Computed values

With rev-vdW-DF2, we obtain for the reaction Al(N(CH3)2)(Me-amd)* → Al(N(CH3)2)* + Me-amd* on Al/Sc-terminated Al3Sc(111) (Me-amd: N,N'-dimethylacetamidinate) (remark: this method puts whole depositions too far uphill) a reaction energy with each species adsorbed separately of 0.48 eV.
With r2SCAN+rVV10//rev-vdW-DF2, we obtain for Al(CH₃)I(a) → AlI(a) + CH₃(a) on the molybdenum (110) surface (remark: this method puts whole depositions too far uphill; an adsorbate has partly split; a pose with a barely broken bond is lower) a reaction energy with each species adsorbed separately of 0.08 eV.
With rev-vdW-DF2, we obtain for bond scission in cyclo[C(C(CH₂)₂)CHCHC(CH₃)CHCH]* that forms cyclo[C(C(CH₂)₂)CCHC(CH₃)CHCH]* and an adatom of H on Ru(10-15) (remark: not checked against measurements) a reaction energy with each species adsorbed separately of -0.16 eV.
Calculations on CH₃C(O)CC(CH₂)O(ads) → CH₃C(O)CC(CH)O(ads) + H(ads) on the Ir(211) surface with r2SCAN+rVV10//rev-vdW-DF2 (remark: not checked against measurements) yield a reaction energy with each species adsorbed separately of -0.48 eV.
Calculations on the etch step (*O)2Si(CH3)2 + HF(g) → (*O)2SiF(CH3) + CH4(g) (HF replacing CH3) on amorphous SiO2 with 4.1 Si-CH3 per nm² (at the Si that starts bonded to O at 1.64, O at 1.65, C at 1.84 and C at 1.85 Å, whose 1.84 Å bond breaks, 1.45 nm² cell) with HSE06-D3(BJ)//r2SCAN+rVV10 with a ωB97M-V cluster correction (remark: not checked against measurements; may include the release of crowding strain; one patch of a glass that a learned potential made; one site of one small amorphous model) yield a ΔE (separated reactants → separated products) of -2.25 eV, a reaction energy from separated reactants to adsorbed products of -2.33 eV and an E_des of the gaseous product of 0.08 eV.